Simulation summary

compound & space group & system & method & remark & result \\
\hline
an interstitial O2 molecule in amorphous InGaZnO4 (cooled at 3 K/ps) & - & - & HSE06 (relaxed in HSE06) & a learned potential made the glass; not checked against measurements, and a related check on crystals missed & standard deviation over sites beside voids of the effective correlation energy U 0.24 eV \\
interstitial H in a non-crystalline In-Ga-Zn mixed oxide (In:Ga:Zn = 10:1:1 by moles of metal) & - & Δμ = 0 relative to ½H$_{2}$, E$_{F}$ = CBM, sample 6 with 177 atoms & DD-PBE0 & a learned potential made the glass; the activation energy is too high, to judge by measurements & sum of the lowest formation energy and the long-range migration barrier, charge +1 0.13 eV \\
CH2NH adsorbed on Mo(110) & - & - & detailed balance with unit sticking on optB88-vdW//rev-vdW-DF2 & the same calculation in rev-vdW-DF2 missed its lab check on binding energies & log10 of the desorption rate constant in s⁻¹ at 200 °C -9.4; log10 of the desorption rate constant in s⁻¹ at 300 °C -4.7; log10 of the desorption rate constant in s⁻¹ at 400 °C -1.4 \\
ordered Hf$_{0.5}$Zr$_{0.5}$O$_{2}$ & Pc & N at an interstitial site, polar orthorhombic phase, Hf and Zr in alternate (001) planes, charge -2, spin 1/2, about C1 symmetry, nucleus: Zr with 1 N at 2.11 Å and 7 O at 2.14 to 2.61 Å, 2.11 Å from the atom with the most spin & PBEsol on HSE06 geometries & this charge is never the stable one; the isotropic part is numerically unsure by about 3 MHz; the isotropic part lacks core polarization & ⁹¹Zr isotropic hyperfine coupling constant 12.0 MHz \\
amorphous SiO$_{2}$ with a surface OH density of 4.1 nm⁻² & - & etch step (*O)3Si(OH) + H3PO4(g) → (*O)2Si(OH)(OPO(OH)2) + *OH (H3PO4 breaking the Si-O back bond), Si site, reactant r(Si-O) = 1.59, 1.62, 1.64, 1.65 Å, rupture of the 1.65 Å bond, A$_{cell}$ = 1.45 nm² & transition-state theory on rev-vdW-DF2//r2SCAN+rVV10 & r2SCAN+rVV10 missed its lab check on barriers; a higher saddle may lie on the way; one patch of a glass that a learned potential made; one site of one small amorphous model; the surface is metastable, as it has a lower form & base-10 logarithm of the reaction rate in s⁻¹ per unoccupied site, starting from the gaseous reactant at 1 Torr and 250 °C 2.1; base-10 logarithm of the reaction rate in s⁻¹ per unoccupied site, starting from the gaseous reactant at 1 Torr and 600 °C 1.1; log10 k (k in s⁻¹, reaction from the adsorbed state, 25 °C) -5.5; log10 k (k in s⁻¹, reaction from the adsorbed state, 250 °C) 2.3; log10 k (k in s⁻¹, reaction from the adsorbed state, 600 °C) 6.4 \\
amorphous HfO$_{2}$ with 6.7 OH/nm² & - & reaction O-H* + HfCp(NMe2)3 → O-Hf(C5H5)(NMe2)2* + HNMe2 (HfCp(NMe2)3 = (cyclopentadienyl)tris(dimethylamido)hafnium) at a full inhibitor layer of benzenethiol (bound by PhSH + OH* → C6H5S* + H2O; 4.2 per nm²), surface cell area 1.19 nm², p = 10 Pa & transition-state theory on r2SCAN+rVV10 & not checked against measurements; a higher saddle may lie on the way; a surface atom is drawn up, over an unknown barrier; an unconfirmed saddle; one patch of a glass that a learned potential made; the separated products may be too high; with estimated vibrations & log10(r$_{net}$ / s⁻¹) per site at 150 °C, competing reactions neglected -36.5; log10(r$_{net}$ / s⁻¹) per site at 250 °C, competing reactions neglected -30.9; log10(r$_{net}$ / s⁻¹) per site at 350 °C, competing reactions neglected -27.1 \\
gas-phase reaction TaF4(NEtMe) → TaF4(NHMe) + C2H4 & - & - & transition-state theory on r2SCAN-D4//PBE0-D3(BJ) & not checked against measurements & log10 k$_{uni}$ (s⁻¹) in the high-pressure limit at 200 °C -16.7; log10 k$_{uni}$ (s⁻¹) in the high-pressure limit at 300 °C -11.3; log10 k$_{uni}$ (s⁻¹) in the high-pressure limit at 400 °C -7.6 \\
ScAu & Pm-3m & r2SCAN structure & r2SCAN + SOC + Boltzmann transport with a constant mean free path & the same calculation in r2SCAN missed its lab check; the lattice has imaginary phonons at 295 K in one or more functionals & ordinary R$_{H}$ at 295 K (low-field limit, negative if electron-like) 0.518 ×10⁻¹⁰ m³/C \\
a 2-atom Co cluster on Al(111) & - & lowest form found, unreacted with the surface & RPBE & the same calculation in r2SCAN+rVV10 missed its lab check & binding energy per atom relative to isolated adatoms (positive = bound) 0.24 eV; dissociation energy for loss of one atom as an isolated adatom 0.47 eV; formation energy per atom relative to the bulk metal 0.99 eV; E$_{bind}$ per atom, free-atom reference (positive = stable) 3.36 eV \\
LaOsSi$_{3}$ & I4mm & cell and coordinates from the r²SCAN meta-GGA & r2SCAN + Boltzmann transport with a constant mean free path & this method missed its lab check & apparent Hall density at T = 295 K based on the magnitude of the average R$_{H}$ 4.56 ×10²² cm⁻³; ratio of Hall mobility to mean free path (in nm) at 295 K 0.778 cm²/Vs \\
CH3N(CH2)CH2C(CH2)O adsorbed on Cu(111) & - & - & RPBE//rev-vdW-DF2 & the same calculation in rev-vdW-DF2 missed its lab check & formation energy referenced to gas-phase CH$_{4}$, H$_{2}$O, NH$_{3}$ and H$_{2}$ 8.67 eV \\
ion-pair production in the gas phase (e + IrBr$_{2}$ → IrBr⁺ + Br⁻ + e) & - & - & ωB97M-V//ωB97X-D3(BJ) & not checked against measurements & thermochemical threshold E$_{th}$(0 K) 8.94 eV \\